Simulation summary

Formula & Symmetry & System & Method & Remark & ΔE$_{sub}$ [eV] \\
\hline
Ti$_3$C$_2$Si MAX phase & - & $\mathrm{N_{C}}$, 1/16 substitution & DFT (PBEsol) & - & -2.13 \\
β-molybdenum digermanide & - & $\mathrm{Ga_{Ge}}$, 1/18 substitution & DFT (PBEsol) & doubtful: it includes the strain energy of another functional's geometry & -0.03 \\
titanium molybdenum telluride (TiMoTe$_4$) & P-6m2, #187 & $\mathrm{Sb_{Te}}$ (next to 3 Mo), 1/16 substitution & rev-vdW-DF2 & - & 0.99 \\
calcium silicide (Ca$_5$Si$_3$) & Fmmm, #69 & $\mathrm{Al_{Si}}$ (8-fold site), 1/12 substitution & DFT (r2SCAN) & - & 1.01 \\
Nb-Ti-Al compound NbTiAl$_{10}$ & P312, #149 & $\mathrm{Zn_{Al}}$ (site 2 of 5), 1/30 substitution & DFT (LDA) & doubtful: it includes the strain energy of another functional's geometry & 0.53 \\
titanium copper antimonide (TiCuSb) & P6$_3$/mmc, #194 & $\mathrm{Zr_{Ti}}$, 1/12 substitution & PET-MAD-S 1.6 (machine-learned potential) & - & -0.47 \\
tungsten molybdenum silicide (W$_4$MoSi$_{10}$) & Fmmm, #69 & $\mathrm{Re_{W}}$ (site 1 of 2), 1/12 substitution & PET-OMat-S (machine-learned potential) & - & -0.09 \\
HfZr$_4$C$_2$N$_3$ & Cm, #8 & $\mathrm{O_{C}}$ (next to 2 Hf and 4 Zr), 1/6 substitution & SevenNet-l3i5 (machine-learned potential) & - & -3.08 \\
HfZrSe3S3 & Pm & P substituting for S (site 3 of 3), 1 in 12 & PBE+D3(BJ) & doubtful & 2.44 \\
Ti4MoN5 & C2/m & C substituting for N (next to 2 Mo and 4 Ti), 1 in 15 & DFT (LDA) & doubtful: it includes the strain energy of another functional's geometry & 1.98 \\
indium gallium sulfide (In$_3$GaS$_4$) & P3m1, #156 & $\mathrm{Sn_{In}}$ (site 3 of 3), 1/12 substitution & MACE-MPA-0+D3(BJ) (machine-learned potential) & - & 0.39 \\
Ag-Hg-Sn compound Ag$_5$HgSn$_2$ & Pm, #6 & $\mathrm{Cd_{Sn}}$ (site 1 of 2), 1/8 substitution & DFT (PBEsol) & - & -0.27 \\
Ge$_3$Si$_3$N$_8$ & R-3m, #166 & $\mathrm{C_{N}}$ (next to 3 Ge and 1 Si), 1/16 substitution & revPBE+D3(BJ) & doubtful: it includes the strain energy of another functional's geometry & 3.45 \\
niobium molybdenum nitride (Nb$_2$MoN$_3$) & P-6m2, #187 & $\mathrm{S_{N}}$ (next to 3 Mo and 3 Nb), 1/12 substitution & LAK & doubtful: it includes the strain energy of another functional's geometry & 2.00 \\
Si$_4$GeC & Pm, #6 & $\mathrm{Mg_{Si}}$ (site 7 of 8), 1/24 substitution & DFT (PBE) & doubtful: it includes the strain energy of another functional's geometry & -0.33 \\
InGaAsSb & P3m1, #156 & $\mathrm{Sn_{Sb}}$, 1/9 substitution & PET-OMat-S (machine-learned potential) & - & 0.55 \\
Ni-Al compound Ni$_2$Al$_5$ & P6$_3$/mmc, #194 & $\mathrm{Co_{Ni}}$ (9-fold site), 1/8 substitution & r2SCAN+rVV10 & doubtful: it includes the strain energy of another functional's geometry & 0.08 \\
HfSnO4 & P-421m & Er substituting for Hf, 1 in 4 & DFT (PBEsol) & doubtful & 2.63 \\
magnesium cadmium zinc oxide (MgCdZn$_2$O$_4$) & Amm2, #38 & $\mathrm{Ag_{Cd}}$, 1/4 substitution & DFT (r2SCAN) & - & 2.69 \\
MnNbO4 & Cmmm & Ti substituting for Mn, 1 in 4 & DFT (PBE) & not the ground state & -3.75 \\
titanium tin sulfide (TiSnS$_4$) & P3m1, #156 & $\mathrm{Bi_{Sn}}$, 1/4 substitution & PBE+D3(BJ) & - & 1.56 \\
gallium aluminum nitride (GaAl$_2$N$_3$) & P2, #3 & $\mathrm{S_{N}}$ (next to 2 Al and 2 Ga), 1/12 substitution & r2SCAN+D4 & doubtful: it includes the strain energy of another functional's geometry & 3.39 \\
hexagonal lanthanum(III) oxide & P-3m1, #164 & $\mathrm{Gd_{La}}$, 1/12 substitution & MACE-MPA-0 (machine-learned potential) & - & 0.12 \\
yttrium cobalt boride (YCo$_2$B$_2$) & I4/mmm, #139 & $\mathrm{Mn_{Co}}$, 1/10 substitution & DFT (PBE) & doubtful: it includes the strain energy of another functional's geometry & 0.62 \\